r²SCAN run on CrGaO3 in R3c, No. 161, neutral oxygen vacancy defect, 40-site supercell finished: average outward relaxation of the first-neighbor shell around the defect = -0.078 Å, maximum change in position of a host atom = 0.357 Å